Calculations on Ca₂PdAl₃ in R3̄m, No. 166 with r²SCAN yield an interband ε2 (3 eV) of 5.4 and an interband ε2 (5 eV) of 6.7.
With r²SCAN, we obtain for YZrRh₂ in P4/mmm, No. 123 an interband ε2 (3 eV) of 11 and an interband ε2 (5 eV) of 11.
Calculations on La₂MgPd₃Ge₄ in P4̄m2, No. 115 with r²SCAN yield an interband ε2 (3 eV) of 11 and an interband ε2 (5 eV) of 7.1.
With r2SCAN+rVV10, we obtain for Sr₅YSe₆ in C2/m, No. 12 an interband ε2 (3 eV) of 0.09 and an interband ε2 (5 eV) of 5.3.
Calculations on ScZr₂Te₄ in C2/m, No. 12 with r2SCAN+rVV10 yield an interband ε2 (3 eV) of 8.5 and an interband ε2 (5 eV) of 9.7.
With r²SCAN, we obtain for iron palladium in Pmma, No. 51 an interband ε2 (0.5 eV) of 32, an interband ε2 (0.75 eV) of 28, an interband ε2 (1 eV) of 23, an interband ε2 (1.25 eV) of 21, an interband ε2 (1.5 eV) of 19 and an interband ε2 (2 eV) of 22.
With r²SCAN, we obtain for Y₇Mg in Fm3̄m, No. 225 an interband ε2 (0.5 eV) of 97, an interband ε2 (0.75 eV) of 46, an interband ε2 (1 eV) of 31, an interband ε2 (1.25 eV) of 31, an interband ε2 (1.5 eV) of 25 and an interband ε2 (2 eV) of 13.
With r²SCAN, we obtain for Sr₂Au₄Ga₃Ge in P4̄m2, No. 115 an interband ε2 (0.5 eV) of 70, an interband ε2 (0.75 eV) of 51, an interband ε2 (1 eV) of 41, an interband ε2 (1.25 eV) of 36, an interband ε2 (1.5 eV) of 27 and an interband ε2 (2 eV) of 16.
Calculations on Y3Ru2Pt in P4/mmm with r²SCAN yield an interband ε2 (0.5 eV) of 65, an interband ε2 (0.75 eV) of 37, an interband ε2 (1 eV) of 34, an interband ε2 (1.25 eV) of 29, an interband ε2 (1.5 eV) of 21 and an interband ε2 (2 eV) of 13.
Calculations on Sr₂PdZnN in P2₁/m, No. 11 with r²SCAN yield an interband ε2 (0.5 eV) of 9.0, an interband ε2 (0.75 eV) of 5.8, an interband ε2 (1 eV) of 5.8, an interband ε2 (1.25 eV) of 2.7, an interband ε2 (1.5 eV) of 3.2 and an interband ε2 (2 eV) of 9.0.
With r²SCAN, we obtain for Zr₂Ru₃Al in P4/mmm, No. 123 an interband ε2 (0.5 eV) of 23, an interband ε2 (0.75 eV) of 10, an interband ε2 (1 eV) of 7.9, an interband ε2 (1.25 eV) of 15, an interband ε2 (1.5 eV) of 19 and an interband ε2 (2 eV) of 20.
Calculations on La₂IrPt in P3̄m1, No. 164 with r²SCAN yield an interband ε2 (3 eV) of 13 and an interband ε2 (5 eV) of 9.5.
With r²SCAN, we obtain for MgNiGe2 in P4/nmm an interband ε2 (0.5 eV) of 24, an interband ε2 (0.75 eV) of 24, an interband ε2 (1 eV) of 34, an interband ε2 (1.25 eV) of 18, an interband ε2 (1.5 eV) of 15 and an interband ε2 (2 eV) of 18.
With r²SCAN, we obtain for Hf₃Ni in Cmcm, No. 63 an interband ε2 (3 eV) of 16 and an interband ε2 (5 eV) of 8.2.
With r2SCAN+rVV10, we obtain for Tl₂GeAs₂Te₆ in P3̄, No. 147 an interband ε2 (0.5 eV) of 24, an interband ε2 (0.75 eV) of 20, an interband ε2 (1 eV) of 9.5, an interband ε2 (1.25 eV) of 5.9, an interband ε2 (1.5 eV) of 5.6 and an interband ε2 (2 eV) of 12.
Calculations on Zr₃RhPt₂Zn₂Al in Amm2, No. 38 with r²SCAN yield an interband ε2 (0.5 eV) of 97, an interband ε2 (0.75 eV) of 44, an interband ε2 (1 eV) of 24, an interband ε2 (1.25 eV) of 17, an interband ε2 (1.5 eV) of 17 and an interband ε2 (2 eV) of 26.